With r²SCAN, we obtain for H-lanthanum borate (temperature: 1300, phases: crystal) a DFT-MD volume of the crystalline solid at 1300 K of 13.72 Å³ per atom.